Ag3Cs2Cu3Ge8S24Si6 in R3 by r²SCAN+rVV10 -> density 3.82 g/cc, formation energy ΔE_cp relative to the most competing phases -9 meV per atom, energy of cohesion 4.07 eV/atom
KSrSc2Zn8 in P6/mmm by r²SCAN+rVV10 -> density 4.80 g/cc, formation energy ΔE_cp relative to the most competing phases 58 meV per atom, energy of cohesion 2.32 eV/atom, density of states at the Fermi level 0.53 per eV per atom
Cs2PtSe2 in Immm by r²SCAN+rVV10 -> density 6.51 g/cc, formation energy ΔE_cp relative to the most competing phases -71 meV per atom, energy of cohesion 3.69 eV/atom
Ba3N39Na6Zr26 in P1 by r2SCAN -> density 5.35 g/cc, formation energy ΔE_cp relative to the most competing phases 41 meV per atom, energy of cohesion 6.31 eV/atom, density of states at the Fermi level 0.23 per eV per atom
Ga3Hf2Sc3 in P6_3/mcm by r2SCAN -> density 7.11 g/cc, formation energy ΔE_cp relative to the most competing phases 39 meV per atom, energy of cohesion 4.70 eV/atom, density of states at the Fermi level 0.87 per eV per atom
Al12V in P6_3/m by r2SCAN -> density 3.04 g/cc, formation energy ΔE_cp relative to the most competing phases 85 meV per atom, energy of cohesion 3.69 eV/atom, density of states at the Fermi level 0.42 per eV per atom
CaMn(PO4)2 in C2/m by r²SCAN+U -> density 3.41 g/cc, formation energy ΔE_cp relative to the most competing phases -2 meV per atom
Ir2ReRh in Cmcm by r2SCAN -> density 19.83 g/cc, formation energy ΔE_cp relative to the most competing phases 55 meV per atom, energy of cohesion 6.89 eV/atom, density of states at the Fermi level 0.87 per eV per atom
Cu5Gd3 in Cmcm by r2SCAN -> density 8.43 g/cc, formation energy ΔE_cp relative to the most competing phases 12 meV per atom, energy of cohesion 4.13 eV/atom, density of states at the Fermi level 0.56 per eV per atom
AlNbO3 in P-62m by r2SCAN -> density 5.31 g/cc, formation energy ΔE_cp relative to the most competing phases 25 meV per atom, energy of cohesion 6.63 eV/atom
AsO2Y2 in P4_2/mnm by r2SCAN -> density 4.92 g/cc, formation energy ΔE_cp relative to the most competing phases 93 meV per atom, energy of cohesion 6.33 eV/atom, density of states at the Fermi level 0.13 per eV per atom
Al2LiNO2 in Cmc2_1 by r²SCAN+rVV10 -> density 2.94 g/cc, formation energy ΔE_cp relative to the most competing phases 34 meV per atom, energy of cohesion 5.80 eV/atom
BMoSb in C2/m by r2SCAN -> density 7.32 g/cc, energy of cohesion 4.91 eV/atom, density of states at the Fermi level 0.64 per eV per atom
MoGeSi in P4/nmm by r2SCAN -> density 7.26 g/cc, formation energy ΔE_cp relative to the most competing phases -6 meV per atom, energy of cohesion 5.04 eV/atom, density of states at the Fermi level 0.12 per eV per atom
MgMo2Si2 in P4/mbm by r2SCAN -> density 6.24 g/cc, formation energy ΔE_cp relative to the most competing phases 0 meV per atom, energy of cohesion 4.80 eV/atom, density of states at the Fermi level 0.14 per eV per atom
ScTiN2 in R-3m by r2SCAN -> density 4.87 g/cc, formation energy ΔE_cp relative to the most competing phases -1 meV per atom, energy of cohesion 6.64 eV/atom
Pd2Y in I4/mmm by r2SCAN -> density 8.59 g/cc, formation energy ΔE_cp relative to the most competing phases 55 meV per atom, energy of cohesion 4.97 eV/atom, density of states at the Fermi level 0.43 per eV per atom
CuGeHPr in P-3m1 by r2SCAN -> density 7.08 g/cc, formation energy ΔE_cp relative to the most competing phases 22 meV per atom, density of states at the Fermi level 0.39 per eV per atom
C12Sc3V11 in Cm by r2SCAN -> density 4.82 g/cc, formation energy ΔE_cp relative to the most competing phases 241 meV per atom, energy of cohesion 6.37 eV/atom, density of states at the Fermi level 0.48 per eV per atom
Cl2O5Zr3 in C2/m by r2SCAN -> density 4.71 g/cc, formation energy ΔE_cp relative to the most competing phases 54 meV per atom, energy of cohesion 6.67 eV/atom
AlTe in P6_3/mmc by r²SCAN+rVV10 -> density 4.08 g/cc, formation energy ΔE_cp relative to the most competing phases 3 meV per atom, energy of cohesion 3.55 eV/atom
As4K12O17 in P1 by r²SCAN+rVV10 -> density 3.03 g/cc, formation energy ΔE_cp relative to the most competing phases 37 meV per atom, energy of cohesion 4.01 eV/atom
B5CRb in P3_1 by r²SCAN+rVV10 -> density 3.48 g/cc, energy of cohesion 5.83 eV/atom
Ba4Nb2O9 in P6_3/m by r2SCAN -> density 5.49 g/cc, energy of cohesion 6.25 eV/atom
α-PbO2-type SnO2 in Pbcn by r2SCAN -> density 7.02 g/cc, formation energy ΔE_cp relative to the most competing phases 17 meV per atom, energy of cohesion 4.79 eV/atom; vs observed: SnO2 (P42/mnm): cohesive energy = 4.76 eV per atom (heats of formation); SnO2 (rutile, P42/mnm): density = 6.85 g/cm³
AlRu6Si2Ti3 in Fddd by r2SCAN -> density 8.57 g/cc, formation energy ΔE_cp relative to the most competing phases -5 meV per atom, energy of cohesion 6.33 eV/atom, density of states at the Fermi level 0.43 per eV per atom
Ga2S2Sc4Si2SrY in Pmmn by r2SCAN -> density 4.13 g/cc, formation energy ΔE_cp relative to the most competing phases 45 meV per atom, energy of cohesion 4.86 eV/atom, density of states at the Fermi level 0.50 per eV per atom
YFe2O5 in Pbam by r²SCAN+U -> density 5.17 g/cc, formation energy ΔE_cp relative to the most competing phases 35 meV per atom
B3BiS6 in Pa-3 by r²SCAN+rVV10 -> density 4.13 g/cc, formation energy ΔE_cp relative to the most competing phases 15 meV per atom, energy of cohesion 4.43 eV/atom
AlMnPt2 in P4/mmm by r2SCAN -> density 13.52 g/cc, energy of cohesion 5.46 eV/atom, density of states at the Fermi level 0.181 per eV per atom
InKMg2O4 in P2/m by r²SCAN+rVV10 -> density 4.71 g/cc, formation energy ΔE_cp relative to the most competing phases 89 meV per atom, energy of cohesion 4.69 eV/atom
Ruddlesden–Popper O10Sr4V3 by r2SCAN -> density 5.37 g/cc, formation energy ΔE_cp relative to the most competing phases 0 meV per atom, energy of cohesion 5.96 eV/atom